DFT results

A neutral C vacancy (next to 2 Ta and 4 Ti) in Ti2TaNbC4 (Pmmm) (32-atom cell) was studied in DFT (PBEsol), where its density of states N(E) averaged over approximately EF ± 0.4 eV equals 0.297 states/eV per atom.